[r2SCAN+rVV10] Si(110) surface with all other sites capped by H, band of the Si-H stretch of SiH bonded to three Si (one mode per cell) at the reacting site after the step SiH4(g) → SiH3* + H* (at two bonded surface atoms (bare Si and bare Si)), slab model with a cell area of 1.3 nm² (remark: the product may have lower forms): band position (harmonic approximation) = 2140 cm-1, anharmonic frequency (Morse estimate) = 2060 cm-1, vibrational wavenumber in the harmonic approximation with hydrogen exchanged for deuterium = 1539 cm-1